Computed values

| formula | symmetry | method | result |
|---|---|---|---|
| triclinic C₁₅H₁₃NO₂ | No. 2 | r2SCAN+rVV10 | C 2p orbital occupancy per atom 2.8; occupied C 2p band center relative to the valence band maximum -4.90 eV; H 1s orbital occupancy per atom 0.7; occupied H 1s band center relative to the valence band maximum -5.78 eV; O 2p orbital occupancy per atom 4.4; occupied O 2p band center relative to the valence band maximum -3.91 eV |
| hexagonal SnCu₅U | No. 194 | r²SCAN | Sn 5s orbital occupancy per atom 1.4; tin 5s band centre (filled states only, Fermi level at zero) -8.05 eV; Sn 5p orbital occupancy per atom 3.2; tin 5p band centre (filled states only, Fermi level at zero) -3.28 eV |
| Ca2ScZrO6 | P21/c | r²SCAN | Sc 3d orbital occupancy per atom 1.2; scandium 3d band centre (filled states only, Fermi level at zero) -2.16 eV; Zr 4d orbital occupancy per atom 1.8; zirconium 4d band centre (filled states only, Fermi level at zero) -2.62 eV; O 2p orbital occupancy per atom 5.0; oxygen 2p band centre (filled states only, Fermi level at zero) -1.55 eV |
| tetragonal Al₄Au₃Sr₂Sb | No. 115 | r²SCAN | Sb 5p orbital occupancy per atom 3.6; antimony 5p band centre (filled states only, Fermi level at zero) -4.04 eV |
| monoclinic Pt₂SrP₃ | No. 14 | r²SCAN | Pt 5d orbital occupancy per atom 8.9; occupied Pt 5d band center relative to the valence band maximum -3.65 eV; P 3p orbital occupancy per atom 3.7; occupied P 3p band center relative to the valence band maximum -3.88 eV |
| orthorhombic Ga₆MgLa | No. 25 | r²SCAN | Ga 4p orbital occupancy per atom 2.0; gallium 4p band centre (filled states only, Fermi level at zero) -3.56 eV |
| trigonal V₂NiO₆ | No. 162 | r2SCAN+U | Ni 3d orbital occupancy per atom 8.1; occupied Ni 3d band center relative to the valence band maximum -2.59 eV; V 3d orbital occupancy per atom 2.8; occupied V 3d band center relative to the valence band maximum -3.84 eV; O 2p orbital occupancy per atom 4.8; occupied O 2p band center relative to the valence band maximum -2.88 eV |
| cubic IrFeHfSc | No. 216 | r²SCAN | Sc 3d orbital occupancy per atom 1.9; scandium 3d band centre (filled states only, Fermi level at zero) -2.35 eV; Hf 5d orbital occupancy per atom 3.1; hafnium 5d band centre (filled states only, Fermi level at zero) -2.61 eV; Fe 3d orbital occupancy per atom 7.0; iron 3d band centre (filled states only, Fermi level at zero) -1.21 eV |
| monoclinic Cu₅Pt | No. 8 | r²SCAN | Pt 5d orbital occupancy per atom 9.2; platinum 5d band centre (filled states only, Fermi level at zero) -3.40 eV; Cu 3d orbital occupancy per atom 9.8; copper 3d band centre (filled states only, Fermi level at zero) -2.79 eV |
| K2ZnGeO4 | Pca21 | r²SCAN | Ge 4p orbital occupancy per atom 1.0; occupied Ge 4p band center relative to the valence band maximum -3.36 eV; O 2p orbital occupancy per atom 5.2; occupied O 2p band center relative to the valence band maximum -1.75 eV |
| monoclinic Sc₆Sb₃As₂Se | No. 12 | r²SCAN | As 4s orbital occupancy per atom 1.6; arsenic 4s band centre (filled states only, Fermi level at zero) -11.32 eV; As 4p orbital occupancy per atom 4.1; arsenic 4p band centre (filled states only, Fermi level at zero) -3.18 eV; Se 4p orbital occupancy per atom 4.8; selenium 4p band centre (filled states only, Fermi level at zero) -4.77 eV |
| hexagonal Ag₃Cu₂Sc₃ | No. 189 | r²SCAN | Sc 3d orbital occupancy per atom 1.9; scandium 3d band centre (filled states only, Fermi level at zero) -1.95 eV; Cu 3d orbital occupancy per atom 9.7; copper 3d band centre (filled states only, Fermi level at zero) -3.53 eV; Ag 4d orbital occupancy per atom 9.8; silver 4d band centre (filled states only, Fermi level at zero) -5.20 eV |